Task: estimate the r2SCAN+SOC result for Ga₂NP [P3m1] (-1.2% [0001] uniaxial strain).
Answer: density of states within about 0.2 eV of the Fermi level 0.058 states/eV per atom

Task: estimate the TPSS result for Nb₃ZrN₄ [C2/m].
Answer: density of states within about 0.2 eV of the Fermi level 0.313 states/eV per atom

Q: What does r²SCAN give for dicobalt arsenide (Co₂As) [P4/nmm]?
A: The density of states within about 0.2 eV of the Fermi level is 0.662 states/eV per atom, the spin polarisation near the Fermi level is -60.39 % and the largest spin moment on one atom is 1.409 μB.

Q: What does PBE give for a two-dimensional crystal of WVS₄ (both in-plane lattice constants changed by +2.4%)?
A: The density of states within about 0.2 eV of the Fermi level is 0.482 states/eV per atom, the energy relative to the unstrained cell is 15.17 meV/atom and the mean in-plane stress, positive in tension is 3.301 N/m.

Task: estimate the r²SCAN result for TiWCO [R3m].
Answer: density of states within about 0.2 eV of the Fermi level 0.230 states/eV per atom and mean Fermi velocity 6.484 10⁵ m/s

Q: What does LDA give for Cs2NiAsI [Ima2]?
A: The density of states within about 0.2 eV of the Fermi level is 0.643 states/eV per atom.

Task: estimate the r²SCAN result for ordered Cu₃Sn₀.₅Ge₀.₅ [Pmm2].
Answer: density of states within about 0.2 eV of the Fermi level 0.245 states/eV per atom

Task: estimate the r²SCAN result for ordered Hf₀.₅Ti₀.₅VSi₂ [Pm].
Answer: density of states within about 0.2 eV of the Fermi level 0.573 states/eV per atom

Task: estimate the r²SCAN result for VCrB₇C [Pm] ((001)-plane biaxial strain: +1.5%).
Answer: density of states within about 0.2 eV of the Fermi level 0.123 states/eV per atom

Task: estimate the vdW-DF-C09 result for Co2Ag2In3Al3 [Pm] (-1.5% biaxial strain in the (001) plane) (remark: doubtful).
Answer: density of states within about 0.2 eV of the Fermi level 0.328 states/eV per atom and energy relative to the unstrained cell 3.666 meV/atom

Q: What does PBE give for ordered Ga₀.₈Al₀.₂As₀.₄Sb₀.₆ [R3m] (remark: doubtful)?
A: The density of states within about 0.2 eV of the Fermi level is 0.030 states/eV per atom.

Q: What does r²SCAN give for CoCu₂Al₂ [Imm2]?
A: The density of states within about 0.2 eV of the Fermi level is 0.420 states/eV per atom.

Task: estimate the PBEsol result for B2 ruthenium aluminide ((001)-plane biaxial strain: +2%).
Answer: density of states within about 0.2 eV of the Fermi level 0.801 states/eV per atom, mean Fermi velocity 5.489 10⁵ m/s, energy relative to the unstrained cell 10.21 meV/atom and mean in-plane stress, positive in tension 6.315 GPa

Task: estimate the r²SCAN result for GePbCSn [P3m1].
Answer: density of states within about 0.2 eV of the Fermi level 0.481 states/eV per atom and mean Fermi velocity 6.863 10⁵ m/s

Q: What does PBE give for Mn3FePd3Ni [Imm2] (+3% uniaxial strain along [100], other dimensions held) (remark: not the ground state)?
A: The density of states within about 0.2 eV of the Fermi level is 0.772 states/eV per atom, the spin polarisation near the Fermi level is -63.67 % and the largest spin moment on one atom is 3.798 μB.

Q: What does LDA give for Hf₂CN [R-3m] (+3% [0001] uniaxial strain)?
A: The density of states within about 0.2 eV of the Fermi level is 0.235 states/eV per atom, the mean Fermi velocity is 8.827 10⁵ m/s, the energy relative to the unstrained cell is 13.79 meV/atom and the uniaxial stress, positive in tension is 13.08 GPa.